- TaNb2Mn3 [I4/mmm], ordered I4/mmm structure with 56% unlike-atom pairs: MS-PBEl (remark: doubtful: it includes the strain energy of another functional's geometry) configurational energy (P4/mmm ordering taken as zero) 0.153 meV per atom
- C7H10Se5 [P1]: rVV10 frequency of the lowest Γ-point optical mode (negative values denote imaginary frequencies) 28.90 cm-1
- Mg6Ni8ZnCd [Cmmm]: MACE-MPA-0 (machine-learned potential) (remark: doubtful: it relaxed to a cell whose proportions differ from the given one's by over 8%; without LO-TO splitting) highest Γ-point phonon frequency 303 cm-1
- ordered MgHfSb0.5As0.5 [Cmcm], (001)-plane biaxial strain: +0.5%: DFT-HSE06 density of states N(E) averaged over approximately E_F ± 0.4 eV 0.362 states/eV per atom, E(ε) − E(0) 0.647 meV per atom, average in-plane stress (tensile positive) 0.959 GPa
- LaPtAlGe [Cmcm], uniaxial strain ε = -2% along [010]: TM density of states N(E) averaged over approximately E_F ± 0.2 eV 0.610 states/eV per atom
- ordered Mg0.5Cd0.5Zn2Rh4Ge [I4/mmm]: DFT-r2SCAN bulk modulus B 185 GPa
- C6H3F5O3Se [P-1], pressure: 1 GPa: DFT (LDA) theoretical bandgap 3.21 eV
- Mo2IrCo5 [Amm2], +1.5% [010]/[100] shear strain: DFT-PBEsol optical reflectivity at a wavelength of 589 nm 65.94 %, RI at 589 nm 4.652, 589 nm extinction coefficient 4.763, RI at 193 nm 1.017, 193 nm extinction coefficient 2.090
- Ga2AlSb2P [Imm2]: DFT-r2SCAN bulk modulus B 64 GPa
- C6H12S2 [P-1]: HSE06+D3 average volume per atom 10.2 Å^3/atom
- Cd5HgSTe5 [Pmm2]: Stillinger-Weber (force field) bulk modulus B 45 GPa
- V2B [I4/mcm]: PET-OMAD-S (machine-learned potential) average volume per atom 10.3 Å^3/atom
- L12 TaCo3, +1.5% [001]/[110] shear strain: rSCAN theoretical bandgap 0.00 eV
- SrAg2GeS4 [Pmn21], -1.5% biaxial strain in the (100) plane: DFT-r2SCAN average volume per atom 23.6 Å^3/atom
- HfZrAg [I4mm]: PET-MAD-S 1.6 (machine-learned potential) formation energy per atom -0.11 eV/atom
- ZrTaSe2Te2 [P-3m1]: rVV10 formation energy per atom -0.78 eV/atom
- hexagonal Al4SiC4, pressure: 4.5 GPa: DFT-PBEsol electron effective mass m* 0.32 mₑ
- Co12PdRu3 [P-6m2]: MACE-MPA-0 (machine-learned potential) C44 81.43 GPa, Poisson's ratio (Hill) 0.286, isotropic aggregate V_P 5.826 km/s, speed of sound (shear waves, polycrystal) 3.190 km/s, elastic-constant Debye temperature T_D 464.3 K
- C2H7N3Se2 [P-1]: r2SCAN+rVV10 formation energy per atom 0.01 eV/atom
- rock-salt LuBi [Fm-3m]: DFT-PBEsol (remark: without LO-TO splitting) highest Γ-point phonon frequency 120 cm-1
- AuCo2Sn2 [Pmma]: DFT-PBEsol net spin moment 0.09 μB/atom
- Ti2CGe MAX phase [P63/mmc]: r2SCAN+SOC density of states N(E) averaged over approximately E_F ± 0.2 eV 0.388 states/eV per atom
- Pt2MoTeSe5 [Cm]: MACE-MPA-0 (machine-learned potential) (remark: doubtful: it relaxed to a cell whose proportions differ from the given one's by over 8%; without LO-TO splitting) highest Γ-point phonon frequency 249 cm-1
- ordered Sr1.5Ca1.5Sn5 [C2]: DFT-PBEsol formation energy per atom -0.60 eV/atom